Simulation summary

LDA predicts that GaBN2 (P-62m) (under 0.5 GPa pressure) has an average electron effective mass of 0.34 m_e.
MACE-MPA-0 (machine-learned potential) gives In4TeSe2S (Cm) a cell volume per atom of 30.4 Å³ per atom.
GLLB-SC predicts that Pb2AsI (Amm2) (remark: doubtful) has a hole conductivity effective mass (directional harmonic mean) of 0.202 m_e.
PBE predicts that Sc4MnSi3 (I4/mcm) has a cell volume per atom of 17.3 Å³ per atom.